DFT results

AlBiBa2O6 (R-3m) by HSE06 => computed direct gap Eg^dir 2.48 eV, computed Eg (with SOC) 2.51 eV
Be11CaSe12 (R-3c) by HSE06 => computed direct gap Eg^dir 3.09 eV, ρ 4.05 g/cm3, energy above the convex hull of competing phases 490 meV atom⁻¹
BiAsO4 (I41/amd) by HSE06 => computed direct gap Eg^dir 4.99 eV, computed Eg (with SOC) 4.07 eV, ρ 6.77 g/cm3, energy above the convex hull of competing phases 16 meV atom⁻¹; vs expt.: BiAsO4 (monoclinic, P21/c): density 7.14 g/cm³ (298 K)
LaSrAsS (R3m) by HSE06 => computed direct gap Eg^dir 1.59 eV